Simulation summary

We ran r²SCAN on the (100) surface plane of Li5La5Si4N12 (space group P-4b2, #117) (Si termination above LiN, from the bulk band edges) and found that its EA is 1.48 eV.
We ran r²SCAN on Cr3P (space group I-4, #82) and found that its total magnetic moment per atom is 0.00 μB/atom.
We ran r2SCAN+rVV10 with HSE06 band edges on Zr on Er's site in Cs2NaErCl6 (space group Fm-3m) (in the growth that favours it most) and found that its midgap formation energy is -0.63 eV.
We ran r²SCAN on a dilute Al dopant in WCoP (space group Pnma, #62) (remark: it replaces W; with a chemical potential of 0.0 eV for the replaced atom) and found that its solution enthalpy referenced to the pure solute element is 0.15 eV.
When the (101) surface plane of YPd2B2C (space group I4/mmm, #139) (half a layer of Y termination above Pd) is calculated with r²SCAN, the surface energy σ is 1.64 J/m².
When F on the S site (FS) in Cu2ZnGeSe2S2 (space group Pmn2_1, #31) (site 2a at 0 0.34 0.11) is calculated with r2SCAN with HSE06 band edges, the E(+1/-1) - E_VBM is 0.73 eV and the E_CBM - E(+1/-1) is 0.72 eV.
We ran r2SCAN+rVV10 on PrI2Cl (space group Cmcm, #63) and found that its formation energy per atom is -2.01 eV/atom.
We ran HSE06 on an Ag self-interstitial (Ag(i)) in Ag2SiSe3 (space group P2_1/c, #14) and found that its E(+1/0) - E_VBM is 1.66 eV and its donor ionization energy (+1/0) is 0.02 eV.